Relaxed structures from a DFT study of the gas-phase oxidative addition Ni(PF3)3 + CH3CH2I → Ni(C2H5)I(PF3)3

They can include metastable forms and fragments. Learned potentials proposed many of the starting structures.

A free molecule (2 C, 9 F, 5 H, 1 I, 1 Ni and 3 P atoms, singlet), relaxed in ωB97X-D3(BJ):
21
pbc="F F F"
Ni -0.524 0.416 -0.051
C 1.238 -0.478 -0.165
H 1.445 -0.602 -1.238
H 1.969 0.244 0.226
C 1.357 -1.812 0.562
H 2.376 -2.217 0.433
H 1.183 -1.724 1.644
H 0.66 -2.57 0.178
F -0.574 -2.191 -1.921
P -1.452 -1.133 -1.171
F -2.425 -2.114 -0.457
F -2.34 -0.723 -2.38
F -1.181 -0.099 3.027
P -0.304 0.723 2.04
F 1.087 0.488 2.721
F -0.556 2.152 2.599
F -0.005 3.538 -0.621
P 0.066 2.114 -1.249
F -0.699 2.397 -2.577
F 1.526 2.185 -1.809
I -2.847 1.407 0.209

The reactants' complex (2 C, 9 F, 5 H, 1 I, 1 Ni and 3 P atoms, singlet), relaxed in ωB97X-D3(BJ):
21
pbc="F F F"
Ni -0.89 -0.478 -0.363
F -0.026 -0.847 -3.4
P 0.467 -0.664 -1.922
F 1.497 0.5 -2.2
F 1.502 -1.844 -1.914
F 1.081 -2.241 1.405
P -0.364 -1.629 1.293
F -1.156 -2.947 1.6
F -0.422 -1.007 2.736
F -3.911 0.341 -0.821
P -2.85 -0.813 -0.956
F -3.167 -1.209 -2.44
F -3.69 -1.945 -0.268
C 2.004 1.331 1.3
H 3.064 1.62 1.383
H 1.961 0.366 0.775
H 1.603 1.191 2.315
C 1.25 2.404 0.542
H 1.287 3.381 1.041
H 1.597 2.513 -0.493
I -0.835 1.976 0.389

The reactants' complex (2 C, 9 F, 5 H, 1 I, 1 Ni and 3 P atoms, singlet), relaxed in ωB97X-V:
21
pbc="F F F"
Ni -0.903 -0.486 -0.369
F -0.039 -0.713 -3.428
P 0.452 -0.679 -1.939
F 1.582 0.404 -2.131
F 1.376 -1.944 -2.009
F 1.058 -2.314 1.345
P -0.365 -1.65 1.284
F -1.192 -2.934 1.628
F -0.346 -1.019 2.723
F -3.94 0.31 -0.845
P -2.867 -0.833 -0.965
F -3.17 -1.242 -2.447
F -3.698 -1.968 -0.274
C 2.024 1.386 1.345
H 3.081 1.694 1.415
H 1.998 0.396 0.861
H 1.627 1.285 2.368
C 1.258 2.419 0.541
H 1.287 3.417 1.001
H 1.61 2.49 -0.497
I -0.831 1.981 0.392
